Simulation summary

methylated amorphous SiO2 (a model of SiOCH), with 2.8 Si-CH3 and 1.4 OH per nm², carrying the product of O-H* + Ru(cymene)(chd) → O-Ru(cymene)(chd·H)*, reaction Ru(cymene)(chd·H)* + H2 → RuH(cymene)(chd·H)* + H* (with that H on an atom that held the fragment), 1.45 nm² cell, gas at 10 Pa; transition-state theory on ωB97M-V//r2SCAN+rVV10 (remark: not checked against measurements; a by-product's leaving isn't counted; a lower path may exist; a product has no bond to the surface, and might desorb; one patch of a glass that a learned potential made; other bonds change too; the product can fall back, so it assumes a further step that takes 1 s; the slab may have a lower form; with estimated vibrations); log10 of the net turnover frequency in s⁻¹ at 150 °C, neglecting competing reactions: -10.0; log10 of the net turnover frequency in s⁻¹ at 250 °C, neglecting competing reactions: -7.4; log10 of the net turnover frequency in s⁻¹ at 350 °C, neglecting competing reactions: -6.4; log10 of the net turnover frequency in s⁻¹ at 450 °C, neglecting competing reactions: -6.9
pristine Mo(110), reaction Hf(NMe2)4 → Hf(NMe2)3* + NMe2* (Hf(NMe2)4 = tetrakis(dimethylamido)hafnium) at a full inhibitor layer of (dimethylamino)trimethylsilane (bound by SiMe3(NMe2) → SiC5H14N* + ½ H2; 2.0 per nm²), lateral cell area 1.54 nm², under 10 Pa of gas; transition-state theory on optB88-vdW//r2SCAN+rVV10 (remark: not checked against measurements; the inhibitors move aside, over an unknown barrier; the product can fall back, so it assumes a further step that takes 1 s; with estimated vibrations); log10 of the net turnover frequency in s⁻¹ at 150 °C, neglecting competing reactions: -23.5; log10 of the net turnover frequency in s⁻¹ at 250 °C, neglecting competing reactions: -22.7; log10 of the net turnover frequency in s⁻¹ at 350 °C, neglecting competing reactions: -22.1
W native oxide, modeled as a-WO<sub>3</sub> with 4.1 OH/nm², reaction [C4H9S]* + MoO2Cl2 → Cl* + [C4H9S]MoO2Cl at a full inhibitor layer of butanethiol (bound by BuSH + OH* → C4H9S* + H2O; 4.1 per nm²), less one molecule per cell,, lateral cell area 1.46 nm², under 10 Pa of gas; transition-state theory on rev-vdW-DF2//r2SCAN+rVV10 (remark: not checked against measurements; from a constrained structure, not a true saddle; in the adsorbed product the ligand only bridges to the surface; one patch of a glass that a learned potential made; other bonds change too; the separated products may be too high; with estimated vibrations); log10 of the net turnover frequency in s⁻¹ at 250 °C, neglecting competing reactions: -5.5; log10 of the net turnover frequency in s⁻¹ at 400 °C, neglecting competing reactions: -4.5; log10 of the net turnover frequency in s⁻¹ at 550 °C, neglecting competing reactions: -3.8
amorphous Si<sub>3</sub>N<sub>4</sub> with F and NH surface densities of 4.3 and 4.3 nm⁻², respectively, reaction BuSH → SBu* + H* (by S-H scission, opening one of the surface's Si-N bonds; BuSH = butanethiol), lateral cell area 1.16 nm², under 10 Pa of gas; transition-state theory on optB88-vdW//r2SCAN+rVV10 (remark: r2SCAN+rVV10 missed its lab check on sticking probabilities; its edge-sharing tetrahedra may be unusually reactive; one patch of a glass that a learned potential made; the product can fall back, so it assumes a further step that takes 1 s; the slab has a lower form); log10 of the net turnover frequency in s⁻¹ at 150 °C, neglecting competing reactions: -6.0; log10 of the net turnover frequency in s⁻¹ at 250 °C, neglecting competing reactions: -7.4; log10 of the net turnover frequency in s⁻¹ at 350 °C, neglecting competing reactions: -8.4; log10 of the net turnover frequency in s⁻¹ at 450 °C, neglecting competing reactions: -9.0
a-TiO<sub>2</sub> with an OH site density of 4.1 sites/nm², reaction [C4H9S]* + TiCl4 → Cl* + [C4H9S]TiCl3 at a full inhibitor layer of butanethiol (bound by BuSH + OH* → C4H9S* + H2O; 2.7 per nm²), less one molecule per cell,, lateral cell area 1.46 nm², under 10 Pa of gas; transition-state theory on HSE06-D3(BJ)//r2SCAN+rVV10 (remark: not checked against measurements; in the adsorbed product the ligand only bridges to the surface; no saddle was found; one patch of a glass that a learned potential made; the products lie above the transition state; with estimated vibrations); log10 of the net turnover frequency in s⁻¹ at 150 °C, neglecting competing reactions: -5.1; log10 of the net turnover frequency in s⁻¹ at 250 °C, neglecting competing reactions: -0.8; log10 of the net turnover frequency in s⁻¹ at 350 °C, neglecting competing reactions: 2.4
amorphous HfO2 with 6.7 OH per nm², reaction O-H* + HfI4 → O-HfI3* + HI at a full inhibitor layer of bis(dimethylamino)dimethylsilane (bound by SiMe2(NMe2)2 + H* → SiC4H12N* + C2H7N; 1.7 per nm²), 1.19 nm² cell, gas at 10 Pa; transition-state theory on optB88-vdW//r2SCAN+rVV10 (remark: not checked against measurements; an unconfirmed saddle; includes a rearrangement of the surface; one patch of a glass that a learned potential made; other bonds change too; with estimated vibrations); log10 of the net turnover frequency in s⁻¹ at 150 °C, neglecting competing reactions: 4.0; log10 of the net turnover frequency in s⁻¹ at 250 °C, neglecting competing reactions: 3.9; log10 of the net turnover frequency in s⁻¹ at 350 °C, neglecting competing reactions: 3.9
amorphous Ta2O5 with 4.7 OH per nm², reaction C3H9Si* + H2O → C3H10OSi + H* at a full inhibitor layer of (dimethylamino)trimethylsilane (bound by SiMe3(NMe2) + H* → SiC3H9* + C2H7N; 3.9 per nm²), 1.27 nm² cell, gas at 10 Pa; transition-state theory on optB88-vdW//r2SCAN+rVV10 (remark: r2SCAN+rVV10 missed its lab check on layers' densities and losses; a higher saddle may lie on the way; one patch of a glass that a learned potential made; the loss may only thin the layer; the slab has a lower form; with estimated vibrations); log10 of the net turnover frequency in s⁻¹ at 150 °C, neglecting competing reactions: -11.3; log10 of the net turnover frequency in s⁻¹ at 250 °C, neglecting competing reactions: -8.9; log10 of the net turnover frequency in s⁻¹ at 350 °C, neglecting competing reactions: -7.2; log10 of the net turnover frequency in s⁻¹ at 450 °C, neglecting competing reactions: -6.0
pristine Ru(0001), reaction SiMe3(OMe) → C4H11OSi* + H* (by C-H scission; SiMe3(OMe) = methoxytrimethylsilane), lateral cell area 1.01 nm², under 10 Pa of gas; transition-state theory on rev-vdW-DF2//r2SCAN+rVV10 (remark: this method missed its lab check on sticking probabilities; assumes that the H is carried off); log10 of the net turnover frequency in s⁻¹ at 150 °C, neglecting competing reactions: 3.6; log10 of the net turnover frequency in s⁻¹ at 250 °C, neglecting competing reactions: 2.7; log10 of the net turnover frequency in s⁻¹ at 350 °C, neglecting competing reactions: 2.1; log10 of the net turnover frequency in s⁻¹ at 450 °C, neglecting competing reactions: 1.7
pristine W(110), reaction [C3H7O]* + Mo(CO)6 → [C3H7O]Mo(CO)5* + CO at a full inhibitor layer of isopropanol (bound by iPrOH → C3H7O* + ½ H2; 4.0 per nm²), less one molecule per cell,, lateral cell area 1.48 nm², under 10 Pa of gas; transition-state theory on optB88-vdW//r2SCAN+rVV10 (remark: not checked against measurements; from a constrained structure, not a true saddle; other bonds change too; the top may be a constrained point on the way into the layer; with estimated vibrations); log10 of the net turnover frequency in s⁻¹ at 150 °C, neglecting competing reactions: -5.5; log10 of the net turnover frequency in s⁻¹ at 250 °C, neglecting competing reactions: -4.9; log10 of the net turnover frequency in s⁻¹ at 350 °C, neglecting competing reactions: -4.4
a-Al<sub>2</sub>O<sub>3</sub> with an OH site density of 7.2 sites/nm², reaction MoF6 → MoF5* + F* at a full inhibitor layer of acetic acid (bound by AcOH + OH* → C2H3O2* + H2O; 5.4 per nm²), less one molecule per cell,, lateral cell area 1.11 nm², under 10 Pa of gas; transition-state theory on HSE06-D3(BJ)//r2SCAN+rVV10 (remark: not checked against measurements; one patch of a glass that a learned potential made; other bonds change too; the product can fall back, so it assumes a further step that takes 1 s; the reference layer relaxed to a lower form; the slab has a lower form; with estimated vibrations); log10 of the net turnover frequency in s⁻¹ at 250 °C, neglecting competing reactions: -22.1; log10 of the net turnover frequency in s⁻¹ at 400 °C, neglecting competing reactions: -20.0; log10 of the net turnover frequency in s⁻¹ at 550 °C, neglecting competing reactions: -18.6
clean TiN(100) surface, reaction iPrOH → C3H7O* + H* (by C-H scission, with the H going to the surface's N; iPrOH = isopropanol), lateral cell area 1.16 nm², under 10 Pa of gas; transition-state theory on r2SCAN+rVV10 (remark: this method missed its lab check on sticking probabilities; its electronic state is in doubt; the product can fall back, so it assumes a further step that takes 1 s; with estimated vibrations); log10 of the net turnover frequency in s⁻¹ at 150 °C, neglecting competing reactions: -14.2; log10 of the net turnover frequency in s⁻¹ at 250 °C, neglecting competing reactions: -13.9; log10 of the net turnover frequency in s⁻¹ at 350 °C, neglecting competing reactions: -13.7; log10 of the net turnover frequency in s⁻¹ at 450 °C, neglecting competing reactions: -13.5
Si(100)-(2×1):H with one H per dimer atom, reaction Si-H* + MoO2Cl2 → Si-MoO2Cl* + HCl at a full inhibitor layer of butylphosphonic acid (bound by BuPO3H2 + H* → PC4H10O3* + H2; 5.1 per nm²), lateral cell area 1.18 nm², under 10 Pa of gas; transition-state theory on rev-vdW-DF2//r2SCAN+rVV10 (remark: not checked against measurements; from a constrained structure, not a true saddle; other bonds change too; the final products' energy is unknown; with estimated vibrations); log10 of the net turnover frequency in s⁻¹ at 250 °C, neglecting competing reactions: -42.5; log10 of the net turnover frequency in s⁻¹ at 400 °C, neglecting competing reactions: -32.9; log10 of the net turnover frequency in s⁻¹ at 550 °C, neglecting competing reactions: -26.8
pristine Cu(111), reaction HfCp(OMe)3 → Hf(C5H5)(OMe)2* + OMe* (HfCp(OMe)3 = (cyclopentadienyl)trimethoxohafnium), lateral cell area 0.88 nm², under 10 Pa of gas; transition-state theory on optB88-vdW//r2SCAN+rVV10 (remark: r2SCAN+rVV10 missed its lab check on sticking probabilities; crowded by its periodic images; the product can fall back, so it assumes a further step that takes 1 s); log10 of the net turnover frequency in s⁻¹ at 150 °C, neglecting competing reactions: -8.9; log10 of the net turnover frequency in s⁻¹ at 250 °C, neglecting competing reactions: -10.4; log10 of the net turnover frequency in s⁻¹ at 350 °C, neglecting competing reactions: -11.3; log10 of the net turnover frequency in s⁻¹ at 450 °C, neglecting competing reactions: -12.0
bare C54 TiSi<sub>2</sub>(001) surface, reaction HfCp2Me2 → C12H15Hf* + H* (by C-H scission; HfCp2Me2 = bis(cyclopentadienyl)dimethylhafnium), lateral cell area 1.57 nm², under 10 Pa of gas; transition-state theory on r2SCAN+rVV10 (remark: this method missed its lab check on sticking probabilities; a lower, reacted state exists; assumes that the H is carried off; other bonds change too; the slab has a lower form); log10 of the net turnover frequency in s⁻¹ at 150 °C, neglecting competing reactions: 4.1; log10 of the net turnover frequency in s⁻¹ at 250 °C, neglecting competing reactions: 4.1; log10 of the net turnover frequency in s⁻¹ at 350 °C, neglecting competing reactions: 4.0; log10 of the net turnover frequency in s⁻¹ at 450 °C, neglecting competing reactions: 3.9